Within r2SCAN+rVV10, CsAs4O6Cl in R-3m, no. 166 is found to have a formation energy of -1.42 eV per atom.
Within r2SCANh, CuBS2 in P-4m2 is found to have a formation energy of -0.38 eV per atom.
KAgF2 in R-3m, no. 166 was studied in r²SCAN, where its formation energy equals -2.02 eV per atom.
BaAg2ZrS4 in I222, no. 23 was studied in HSE06, where its formation energy equals -1.28 eV per atom.